HSE06 hybrid DFT gives a F interstitial defect (F<sub>i</sub>) in InAl<sub>3</sub>As<sub>4</sub> in P-43m (atomically ordered alloy) a r<sub>min</sub>(F–Al), charge state q = +1 of 1.76 Å and a r<sub>min</sub>(F–Al), charge state q = -1 of 1.96 Å.